Calculated properties

Task: estimate the B3LYP-D4/C-PCM result for the aqueous oxidation of the Si-H bond of Si-H on the dimer of a nine-atom cage cut from Si(100) and capped with H (a cluster model of silicon) by H2O2 with HF (3 extra waters included explicitly, relative to the preassociated etchant at 1 M, single-step oxidation path) (remark: this method missed its lab check).
Answer: Gibbs energy rise at 25 °C (between the two points that set ωB97M-V's barrier) 130.1 kJ/mol

Task: estimate the B3LYP-D4/C-PCM result for Si-H bond scission in Si(OSiH$_{3}$)(SiH$_{3}$)$_{2}$-H by HF$_{2}$⁻ with NH$_{4}$⁺ in aqueous solution (model of silicon's native oxide) (3 additional explicit water molecules, 1 M preassociated etchant, associative pathway) (remark: this method missed its lab check).
Answer: Gibbs energy rise at 25 °C (between the two points that set ωB97M-V's barrier) 82.4 kJ/mol

Q: What does B3LYP-D4/C-PCM give for hydrolytic Si–F scission in Si(OH)$_{3}$-F by H$_{3}$O⁺ under acidic aqueous conditions (no added explicit waters, c(etchant) = 1 mol dm⁻³, via an associative pathway) (remark: this method missed its lab check; with so few waters the barrier may be far off)?
A: The Gibbs energy rise at 25 °C (between the two points that set ωB97M-V's barrier) is 146.2 kJ/mol.

Q: What does B3LYP-D4/C-PCM give for the aqueous etching reaction in which HF acts with H$_{3}$PO$_{4}$ to split the Si–N bond of Si(NH$_{2}$)(OH)$_{2}$-N(SiH$_{3}$)$_{2}$ (a model cluster for Si3N4) (3 additional explicit water molecules, 1 M preassociated etchant, associative pathway) (remark: this method missed its lab check; probably overstates the barrier, as another protonated group would leave first; ωB97M-V's Si-N barriers are far below those from measured etch rates)?
A: The Gibbs energy rise at 25 °C (between the two points that set ωB97M-V's barrier) is 11.0 kJ/mol.